DFT results

## BaSrLuBiO₆ [Pc]
DFT (r2SCAN) results
bulk modulus: 132 GPa

## Hf₂NbAl [P4/mmm]
r2SCAN, harmonic results
lowest optical phonon at Γ (negative if imaginary) by r2SCAN: 104 cm⁻¹
highest phonon at Γ without the LO shift by r2SCAN: 260 cm⁻¹
lowest phonon among the waves that double the cell (negative if imaginary) by r2SCAN: 55 cm⁻¹
most imaginary phonon (negative, or 0 if there is none) by r2SCAN: 0 cm⁻¹
top of the phonon spectrum by r2SCAN: 282 cm⁻¹
mean phonon frequency by r2SCAN: 152 cm⁻¹

## Y₃Pd₄ [R3̄]
DFT (r2SCAN) results
phonon-limited resistivity at 300 K along the best direction in r2SCAN: 30.66 μΩ cm

## Sc₃SnSb₂ [Cmcm], spin-orbit: if heavy
the Boltzmann equation for a metal (r2SCAN, scaled by Ziman's formula, with PBEsol's spin-orbit correction) results
phonon-limited resistivity at 77 K by Ziman's formula in r2SCAN, with any correction for spin-orbit coupling: 10.26 μΩ cm